Calculated properties

r2SCAN predicts that Ga₄N₃As (P3m1, trigonal) (remark: without LO-TO splitting) has an ω_max(Γ) of 648 cm⁻¹.
TASK predicts that AgSnGaF₆ (P312, trigonal) has a calculated min. direct gap of 4.196 eV.
PET-MAD-S 1.6+D3(BJ) (machine-learned potential) predicts that TaNO (I41md) (-1.5% biaxial strain in the (001) plane) has a lowest zone-centre optic mode frequency (negative when imaginary) of 95.60 cm⁻¹.
r2SCAN gives GePtO₄ (I4₁md, tetragonal) (remark: without LO-TO splitting) an ω_max(Γ) of 841 cm⁻¹.
PET-OMAD-S (machine-learned potential) predicts that Hf3ZrC (Pm-3m) has a VRH shear modulus G of 67.12 GPa, an E_VRH of 172.4 GPa, a C11 of 227.0 GPa, a C12 of 85.96 GPa, a C44 of 64.94 GPa and a Poisson's ratio (Hill) of 0.284.
PBEsol predicts that LiNbO₂ (P6₃/mmc, hexagonal) has a κl,avg (300 K) of 22.56 W/(m K), a κph(300 K) perpendicular to the c axis of 31.23 W/(m K), a κph ∥ c at 300 K of 5.210 W/(m K) and an average lattice thermal conductivity of the isotopically pure crystal at 300 K of 22.94 W/(m K).
WC predicts that MgLi2SnTe4 (I-4) (remark: without LO-TO splitting) has an ω_max(Γ) of 344 cm⁻¹.
PBEsol gives NiLuZn (P-62m, hexagonal) a compression modulus of 107 GPa.
HSE06 gives Na₂InBiIBr₅ (P1, triclinic) a calculated min. direct gap of 2.516 eV.
SevenNet-0 (machine-learned potential) gives Sc₂HfN₂ (R-3m, rhombohedral) (remark: doubtful: it includes the strain energy of another functional's geometry) a formation energy from the elements of -1.56 eV/atom.
PET-OMat-S+D3(BJ) (machine-learned potential) gives BeZnSeTe (Pmm2) (+1% uniaxial strain along [001]) a mean atomic volume of 22.2 Å^3/atom.
PBEsol predicts that Mg₃TaIr₄ (P4/mmm, tetragonal) has an intrinsic resistivity at 300 K of 4.6 micro-ohm cm.
optPBE-vdW predicts that RbCdInBr₆ (P312, trigonal) has a mean atomic volume of 36.7 Å^3/atom.
r2SCAN gives Y₂ZrAl₆ (P6/mmm, hexagonal) a formation energy from the elements of -0.53 eV/atom.
vdW-DF3-opt2 predicts that Zr2GaN (R3m) has a formation energy from the elements of -1.27 eV/atom.
MACE-MPA-0 (machine-learned potential) gives La₃AsP (C2/m, monoclinic) a VRH shear modulus G of 14.90 GPa, an E_VRH of 39.19 GPa, a maximum zone-centre phonon frequency ω_max of the modelled cell of 244.2 cm⁻¹, a ΔE_mix vs. P-3m1 La₃P₂ and P-3m1 La₃As₂ of 1.529 meV per atom, a Poisson's ratio (Hill) of 0.315 and an isotropic aggregate VP of 3.239 km/s.
PBEsol+DMFT predicts that LaTi2Ga2 (I4/mmm) (on the lattice of LaSc2Ga2) has a maximum long-time d-shell magnetic moment in the paramagnetic phase of 0.661 Bohr magnetons, a largest instantaneous d-shell magnetic moment of 1.748 Bohr magnetons and a mass enhancement m*/m of 1.544.
LAK gives CuSe (Pmmn) a DOS within ~0.2 eV of EF of 0.448 states/eV per atom.
HSE06 gives Ni₂SnSb (R-3m, rhombohedral) (constrained to the Au₂SnSb lattice) (remark: without LO-TO splitting) an ω_max(Γ) of 267 cm⁻¹.
PET-OMAD-S (machine-learned potential) gives Mg₅ZnO₆ (P31m, trigonal) a ΔE_mix vs. P63mc ZnO and P63mc MgO of -3.425 meV per atom.
PBEsol predicts that Sn₂CuIn (P4/mmm, tetragonal) has a formation energy from the elements of 0.20 eV/atom.
As measured, BaO (Fm-3m) has a formation enthalpy of -554 kJ/mol, or -2.87 eV/atom (298 K). HSE06 gives BaO (F-43m) (remark: doubtful: it includes the strain energy of another functional's geometry) a formation energy from the elements of -2.56 eV/atom.
PBEsol predicts that Zr₄CN₃ (P-3m1, trigonal) has a compression modulus of 253 GPa.
HSEsol predicts that SrCaAl (P4/nmm, tetragonal) (remark: without LO-TO splitting) has an ω_max(Γ) of 212 cm⁻¹.